Computed values

Formula, Symmetry, Theory, Remark, Largest single-site spin moment (m_max) [Bohr magnetons]
Ti2V2O7, Fd-3m, GGA-PBEsol, doubtful: two programs disagree under PBEsol, 1.524